Task: estimate the DFT-PBEsol result for a (100) surface slab of LaPtRhGe2 (about 8 Å thick (on the ordered crystal's own axes), with Ni for the outermost Pt).
Answer: work function 3.99 eV

Q: What does MACE-MPA-0 (machine-learned potential) give for an arsenic substitutional on zinc (As_Zn) in stannite Cu2ZnSiTe4 [I-42m, No. 121] (1 in 4)?
A: The substitution energy is 1.93 eV.

Task: estimate the DFT-r2SCAN result for rhombohedral Zr2C(11-20) [R-3m, No. 166] (5.0 Å film).
Answer: work function 3.13 eV

Q: What does DFT-r2SCAN give for Ni3Cu [Imm2]?
A: The density of states within about 0.2 eV of the Fermi level is 0.932 states/eV per atom, the mean Fermi velocity is 2.912 10⁵ m/s, the spin polarisation near the Fermi level is -66.10 % and the largest spin moment on one atom is 0.662 μB.

Task: estimate the r2SCAN+D4 result for Ag4CuIn [P3m1].
Answer: density of states within about 0.2 eV of the Fermi level 0.227 states/eV per atom

Task: estimate the DFT-HSE06 result for monoclinic CuZrF6(001) [C2/m, No. 12] (12.4 Å film).
Answer: electron affinity 5.84 eV

Task: estimate the PET-OMat-S (machine-learned potential) result for monoclinic In2ZrTe3 [C2/m, No. 12].
Answer: shear modulus (Hill average) 16.77 GPa, Young's modulus (Hill average) 42.04 GPa, Poisson's ratio (Hill average) 0.253, longitudinal speed of sound in a polycrystal 2.901 km/s, transverse speed of sound in a polycrystal 1.668 km/s and elastic Debye temperature 173.2 K

Task: estimate the DFT-r2SCAN result for triclinic In6P2As3Sb [P1, No. 1].
Answer: lattice constant a 4.324 Å, lattice constant b 7.498 Å and lattice constant c 11.45 Å